ωB97M-V//ωB97X-D3(BJ) gives the gas-phase dissociation c-C4H6F2⁺ → C4H6F (SMILES F[C]1CCC1) + F⁺ (parent molecule: 1,1-difluorocyclobutane) (remark: not checked against measurements) a 0 K dissociation energy of 12.59 eV.
ωB97M-V//ωB97X-D3(BJ) gives the gas-phase dissociation MgCpH⁺ → MgCp⁺ + H (remark: not checked against measurements) a 0 K dissociation energy of 1.08 eV.
ωB97M-V//ωB97X-D3(BJ) gives the F⁻ + SiF2(SH) dissociation channel of the weakly bound gas-phase adduct SiF3(SH)⁻ (remark: not checked against measurements) a 0 K dissociation energy of 3.55 eV.
ωB97M-V//ωB97X-D3(BJ) gives gas-phase elimination of an atomic hydrogen anion from SbH2(SH)⁻ to leave SbH(SH) (remark: not checked against measurements) a 0 K dissociation energy of 2.36 eV.
ωB97M-V//ωB97X-D3(BJ) predicts that the gas-phase O-loss channel [TaOF3]⁺ → [TaF3]⁺ + O (remark: not checked against measurements) has a 0 K dissociation energy of 4.25 eV.
ωB97M-V//ωB97X-D3(BJ) gives formation of the Br⁺ fragment ion from gaseous IrCl2Br⁺ by neutral loss of IrCl2 (remark: not checked against measurements; a ground state's spin is unsure) a 0 K dissociation energy of 3.92 eV.
ωB97M-V//ωB97X-D3(BJ) predicts that the gas-phase dissociation RhMe(CO)4⁺ → Rh(CO)4 + CH3⁺ (remark: not checked against measurements) has a 0 K dissociation energy of 4.12 eV.
ωB97M-V//ωB97X-D3(BJ) gives the gas-phase dissociation Bi(OtBu)3⁻ → Bi(OtBu)2 + OtBu⁻ (remark: not checked against measurements) a 0 K dissociation energy of 1.91 eV.
ωB97M-V//ωB97X-D3(BJ) predicts that the dissociation of gaseous TeH(SH)⁻ into TeH⁻ and SH (remark: not checked against measurements) has a 0 K dissociation energy of 1.16 eV.
ωB97M-V//ωB97X-D3(BJ) predicts that the gas-phase dissociation LaCl2(NMe2)⁻ → LaCl(NMe2)⁻ + Cl (remark: not checked against measurements) has a 0 K dissociation energy of 5.46 eV.
ωB97M-V//ωB97X-D3(BJ) gives the gas-phase dissociation SiBr2⁺ → SiBr⁺ + Br (remark: not checked against measurements) a 0 K dissociation energy of 1.52 eV.
ωB97M-V//ωB97X-D3(BJ) gives gas-phase elimination of an atomic oxygen anion from RuO2F⁻ to leave RuOF (remark: not checked against measurements; unsure, as CCSD(T) disagrees; a ground state's spin is unsure) a 0 K dissociation energy of 6.03 eV.
ωB97M-V//ωB97X-D3(BJ) predicts that the gas-phase dissociation PO(OMe)⁺ → P(OMe)⁺ + O (remark: not checked against measurements) has a 0 K dissociation energy of 4.52 eV.
ωB97M-V//ωB97X-D3(BJ) gives the gas-phase dissociation InEt2(hmds)⁺ → InEt(hmds) + C2H5⁺ (hmds: bis(trimethylsilyl)amido) (remark: not checked against measurements) a 0 K dissociation energy of 3.09 eV.
ωB97M-V//ωB97X-D3(BJ) predicts that the dissociation of gaseous RhH(PF3)3⁻ into RhH(PF3)2 and PF3⁻ (remark: not checked against measurements) has a 0 K dissociation energy of 3.96 eV.
ωB97M-V//ωB97X-D3(BJ) predicts that the gas-phase dissociation GeCl2(NMe2)⁻ → GeCl(NMe2) + Cl⁻ (remark: not checked against measurements) has a 0 K dissociation energy of 1.45 eV.
ωB97M-V//ωB97X-D3(BJ) predicts that the gas-phase dissociation SiCl(NMe2)2⁻ → SiCl(NMe2) + NMe2⁻ (remark: not checked against measurements) has a 0 K dissociation energy of 3.07 eV.
ωB97M-V//ωB97X-D3(BJ) predicts that the gas-phase dissociation TiCl3(NEt2)⁻ → TiCl3⁻ + NEt2 (remark: not checked against measurements) has a 0 K dissociation energy of 3.03 eV.
ωB97M-V//ωB97X-D3(BJ) predicts that gas-phase elimination of an atomic hydrogen anion from RuO2H2⁻ to leave RuO2H (remark: not checked against measurements) has a 0 K dissociation energy of 4.36 eV.
ωB97M-V//ωB97X-D3(BJ) predicts that the gas-phase dissociation TaCl4(OPh)⁻ → TaCl3(OPh) + Cl⁻ (remark: not checked against measurements) has a 0 K dissociation energy of 2.62 eV.
ωB97M-V//ωB97X-D3(BJ) predicts that the gas-phase dissociation HfCp2Cl⁺ → HfCp2⁺ + Cl (remark: not checked against measurements) has a 0 K dissociation energy of 4.86 eV.
ωB97M-V//ωB97X-D3(BJ) gives the gas-phase dissociation AlMe(dmae)⁺ → AlMe + dmae⁺ (rearranged) (dmae: 2-dimethylaminoethoxo) (remark: not checked against measurements) a 0 K dissociation energy of 3.99 eV.
ωB97M-V//ωB97X-D3(BJ) predicts that the gas-phase dissociation HfPhCl3⁺ → HfCl3⁺ + Ph (remark: not checked against measurements) has a 0 K dissociation energy of 2.64 eV.
ωB97M-V//ωB97X-D3(BJ) gives the gas-phase dissociation GeMeCl3⁻ → GeCl3 + CH3⁻ (remark: not checked against measurements) a 0 K dissociation energy of 4.55 eV.
ωB97M-V//ωB97X-D3(BJ) predicts that the gas-phase dissociation Rh(thd)(CO)2⁺ → Rh(CO)2⁺ + thd (thd: 2,2,6,6-tetramethyl-3,5-heptanedionato) (remark: not checked against measurements; a ground state's spin is unsure) has a 0 K dissociation energy of 4.05 eV.
ωB97M-V//ωB97X-D3(BJ) predicts that the gas-phase dissociation CCl2BrI⁻ → CCl2Br + I⁻ (remark: not checked against measurements) has a 0 K dissociation energy of 0.40 eV.
ωB97M-V//ωB97X-D3(BJ) gives the gas-phase dissociation SiFClI2⁻ → SiClI2⁻ + F (remark: not checked against measurements) a 0 K dissociation energy of 4.50 eV.
ωB97M-V//ωB97X-D3(BJ) gives the gas-phase dissociation GeOCl⁺ → GeO + Cl⁺ (remark: not checked against measurements) a 0 K dissociation energy of 4.85 eV.
ωB97M-V//ωB97X-D3(BJ) predicts that the gas-phase dissociation TiF4(NH3)⁺ (in loosely held pieces) → TiF3(NH3)⁺ + F (remark: not checked against measurements) has a 0 K dissociation energy of 2.26 eV.
ωB97M-V//ωB97X-D3(BJ) gives the gas-phase fragmentation of precursor ion W(CO)4(NH3)⁺ to product ion W(CO)4⁺ and neutral NH3 (remark: not checked against measurements; far from the other functionals) a 0 K dissociation energy of 2.28 eV.
ωB97M-V//ωB97X-D3(BJ) predicts that the gas-phase dissociation SnMe(SiH3)⁻ → SnMe⁻ + SiH3 (remark: not checked against measurements) has a 0 K dissociation energy of 2.72 eV.
ωB97M-V//ωB97X-D3(BJ) gives the gas-phase dissociation Sn(nBu)Cl2⁺ → SnCl2 + nBu⁺ (rearranged) (remark: not checked against measurements) a 0 K dissociation energy of 0.59 eV.